| formula | space group | functional | remark | result |
|---|---|---|---|---|
| cubic MgFeMnV | F$\bar{4}$3m | WC | doubtful | net spin moment 0.5 μ_B/atom |
| tetragonal FeCaSrGeO$_6$ | P4$_2$/mmc | DFT-PBEsol | - | density 5.397 g/cc; average nearest-neighbor distance 2.043 Å; unit-cell edge length a 5.356 Å; c-axis length 7.555 Å |